{"compound": "Mg-In-Sc-Ni compound Mg3InSc4Ni2", "space_group": "Amm2, orthorhombic", "method": "r2SCAN", "remark": "doubtful: the cell and its end members may not have kept one structure", "mixing energy relative to Mg2Sc2Ni and In2Sc2Ni in the I4/mmm structure [meV atom⁻¹]": -56.75}